crystal; symmetry; system; functional; remark; surface energy [J/m2]
TlLaO3; P63cm; (11-20) surface; DFT-r2SCAN; -; 0.7
Hg₄Ti₆Ta₄O₂₅; P2; (110) surface plane; r2SCAN+U; -; 0.9
LiZnAlSb₂; P-4m2; (001) surface plane; DFT-r2SCAN; -; 0.6
CuTi₆N₃S₆; P-31m; (2-1-12) surface plane; DFT-r2SCAN; -; 0.4
Zn2AlSiPSe4; C2221; (170) surface; DFT-r2SCAN; -; 0.6
BaHgS₂; Pmc2₁; (121) surface plane; r2SCAN+rVV10; -; 0.6
Li₃B₁₃N₁₃; Pm; (101) surface plane; r2SCAN+rVV10; -; 0.4
Ni₃GaSi₅; Imm2; (031) surface plane, NM calculation; DFT-r2SCAN; -; 1.3
Mg3NiV4P16O48; P2; (001) surface; r2SCAN+U; may be polar; 0.9
RuSi₂; C2/m; (20-1) surface plane; DFT-r2SCAN; -; 1.8
Cu₂ZnSiTe₄; I-4; (100) surface plane; DFT-r2SCAN; -; 0.6
Cr₅B₃; I4/mcm; (111) surface plane, NM calculation; DFT-r2SCAN; -; 3.8
Nb₃Cu; P4/nmm; (104) surface plane; DFT-r2SCAN; -; 2.2
gamma-TiCu; -; (102) surface plane; DFT-r2SCAN; -; 2.1
UHf₃C₄; Cmmm; (100) surface plane; DFT-r2SCAN; -; 1.8
Ba4Bi2Te; I-42d; (103) surface; r2SCAN+rVV10; may be polar; 0.7